Relaxed structures from a DFT study of these cases:
- an O vacancy with added F near the interface of GeO2 on Ge(001)
- an O vacancy near the interface of GeO2 on Ge(001)

They can include metastable forms and reference structures, such as a clean host or a free molecule. Learned potentials proposed many of the starting structures, and made any amorphous part.

A periodic cell (FGe124H6O62, charge -1), relaxed in HSE06:
193
Lattice="11.3532 0 0 0 11.3532 0 0.4811 -0.3806 28.5721" pbc="T T T"
H 4.294 9.279 0.072
O 4.966 4.87 0.153
O 5.951 0.351 0.508
O 8.556 8.275 0.824
O 3.126 2.841 0.869
H 11.129 5.44 1.039
Ge 7.219 1.303 1.291
Ge 2.029 7.413 1.322
Ge 9.755 9.492 1.33
Ge 1.927 1.667 1.46
Ge 4.26 4.034 1.533
Ge 10.152 4.377 1.542
Ge 3.825 9.175 1.506
Ge 7.399 7.134 1.579
Ge 0.176 8.385 2.656
Ge 3.003 11.182 2.715
Ge 8.605 11.191 2.688
Ge 5.892 2.74 2.79
Ge 0.146 2.77 2.774
Ge 2.934 5.632 2.786
Ge 5.711 8.358 2.848
Ge 8.673 5.617 2.989
Ge 10.053 1.276 4.111
Ge 4.453 1.254 4.153
Ge 1.522 4.206 4.213
Ge 10.162 7.05 4.248
Ge 1.485 9.874 4.153
Ge 7.159 9.859 4.174
Ge 7.223 4.151 4.277
Ge 4.384 6.919 4.288
Ge 2.994 2.728 5.537
Ge 8.674 2.703 5.595
Ge 2.933 8.43 5.579
Ge 8.646 8.463 5.572
Ge 11.441 11.257 5.599
Ge 5.794 5.531 5.696
Ge 0.153 5.598 5.678
Ge 5.819 11.259 5.654
Ge 1.542 1.336 6.97
Ge 10.062 4.15 7.028
Ge 7.243 7.017 6.999
Ge 4.366 9.832 7.016
Ge 10.034 9.855 7.047
Ge 7.249 1.322 7.05
Ge 4.368 4.11 7.064
Ge 1.567 7.019 7.066
Ge 2.945 -0.084 8.402
Ge 0.144 2.741 8.426
Ge 8.638 5.592 8.416
Ge 5.808 8.415 8.42
Ge 8.641 -0.086 8.486
Ge 5.815 2.723 8.465
Ge 2.975 5.575 8.469
Ge 11.467 8.426 8.452
Ge 4.357 1.313 9.848
Ge 7.226 4.192 9.845
Ge 1.554 9.851 9.843
Ge 10.085 1.339 9.874
Ge 1.54 4.151 9.871
Ge 4.407 7.009 9.868
Ge 10.042 6.995 9.862
Ge 7.205 9.828 9.869
Ge 8.67 2.805 11.25
Ge 5.737 -0.13 11.252
Ge 11.506 -0.1 11.272
Ge 2.966 2.737 11.292
Ge 5.805 5.58 11.284
Ge 11.472 5.581 11.265
Ge 2.984 8.449 11.269
Ge 8.632 8.417 11.291
Ge 7.163 1.37 12.532
Ge 1.547 7.02 12.645
Ge 1.576 1.282 12.719
Ge 4.357 4.195 12.71
Ge 10.089 4.186 12.731
Ge 7.196 7.002 12.711
Ge 10.096 9.835 12.684
Ge 4.35 9.855 12.772
Ge 8.588 -0.019 13.891
Ge 5.769 2.703 14.034
Ge 11.54 2.72 14.103
Ge 2.919 5.632 14.118
Ge 8.665 5.641 14.118
Ge 11.552 8.415 14.125
Ge 5.759 8.399 14.155
Ge 2.932 -0.103 14.262
Ge 7.281 9.895 15.341
Ge 10.025 1.272 15.373
Ge 7.226 4.112 15.374
Ge 4.43 1.331 15.6
Ge 1.576 4.153 15.554
Ge 10.124 7.031 15.559
Ge 4.227 7.087 15.639
Ge 1.54 9.775 15.742
Ge 5.624 5.385 16.642
Ge 9.131 8.995 16.639
Ge 8.858 2.917 16.736
Ge 10.888 10.811 16.731
Ge 5.941 -0.12 16.823
Ge 11.262 5.325 16.896
Ge 3.3 3.071 16.982
O 9.934 4.212 17.2
O 4.553 4.238 17.441
Ge 2.941 8.448 17.386
H 6.836 0.754 17.703
F 6.59 6.182 17.86
O 8.373 8.8 18.211
O 10.961 0.273 18.317
O 8.328 2.289 18.293
H 0.431 5.657 18.275
Ge 4.662 9.951 18.423
O 2.621 2.656 18.55
O 1.986 7.441 18.565
O 3.786 -0.082 19.224
O 10.555 7.577 19.459
O 5.725 9.378 19.654
O 1.1 9.717 19.655
Ge 0.868 8 19.825
Ge 9.086 8.543 19.789
Ge 8.413 3.057 19.858
O 7.029 4.122 19.909
Ge 11.16 10.871 19.874
O 9.993 3.758 20.063
Ge 2.897 3.1 20.225
Ge 6.052 7.634 20.247
O 4.188 4.266 20.393
O 9.716 10.065 20.416
O 7.85 7.866 20.742
O 1.432 3.873 20.758
Ge 4.092 0.23 20.909
O 0.37 0.711 20.982
O 8.232 1.811 21.063
Ge 5.775 4.345 21.127
O 5.796 0.454 21.234
O 3.196 1.694 21.204
Ge 11.154 3.84 21.362
O 1.2 7.553 21.48
O 6.093 5.831 21.899
O 3.566 10.242 21.882
Ge 6.801 1.615 22.037
O 10.889 5.362 22.122
O 5.949 3.09 22.31
O 5.558 8.193 22.363
O 10.805 2.674 22.605
Ge 11.387 1.038 22.662
Ge 11.733 6.711 22.794
Ge 4.478 9.379 23.1
O 10.256 -0.127 23.245
Ge 6.069 6.747 23.454
O 7.329 1.162 23.618
O 10.384 7.511 23.598
O 1.438 0.982 23.694
O 3.49 2.966 23.773
O 7.74 6.154 23.825
O 1.628 6.296 23.944
O 4.513 5.97 24.023
O 3.25 8.588 24.048
H 3.817 3.809 24.111
O 5.199 10.644 24.066
Ge 6.729 -0.127 24.6
Ge 2.175 2.254 24.634
Ge 9.22 6.643 24.613
Ge 3.153 6.925 24.564
O 8.091 10.138 24.674
O 6.043 7.989 24.813
O 1 3.492 24.94
Ge 9.661 10.932 24.866
O 10.137 5.265 25.195
O 10.65 9.691 25.564
H 9.599 0.842 25.705
Ge 11.287 4.288 26.035
O 8.685 7.574 26.014
O 2.814 1.478 26.058
O 6.489 0.534 26.206
O 3.034 6.818 26.314
Ge 6.972 7.862 26.258
O 1.779 10.092 26.638
O 10.403 3.004 26.845
Ge 11.566 9.409 26.985
Ge 2.658 0.146 27.135
O 6.312 6.472 27.095
O 11.774 7.701 27.191
O 0.939 5.059 27.255
O 6.653 9.252 27.279
Ge 1.757 6.602 27.49
Ge 5.952 10.839 27.479
O 4.215 10.875 27.581
O 8.069 4.286 27.69
Ge 9.347 3.212 28.227
Ge 6.898 5.42 28.345
O 10.771 9.967 28.446
O 1.746 0.684 28.527
O 8.64 1.631 28.55
